Simulation summary

wurtzite aluminium nitride, antimony-for-nitrogen substitution (Sb_N), charge -1, spin 1/2, about Cs symmetry, nucleus: Al with 3 N at 1.92 to 1.93 Å, 1 Sb at 2.41 Å and 2 Al at 2.61 to 2.63 Å, with the most spin; DD-PBE0 on HSE06 geometries; ²⁷Al CQ -6.38 MHz; integrated spin magnetization in the atom's Voronoi volume 0.294 electrons
theta-Al2O3 (C2/m), vacancy of O next to interstitial H, charge 0, spin 1/2, on the O site with 3 Al at a mean 1.79 Å, about Cs symmetry, nucleus: Al with 3 O at 1.76 to 1.80 Å and 1 H at 1.93 Å, with the most spin, mean of 2 alike; r2SCAN on HSE06 geometries (remark: this charge is never the stable one); ²⁷Al CQ 13.7 MHz; integrated spin magnetization in the atom's Voronoi volume 0.243 electrons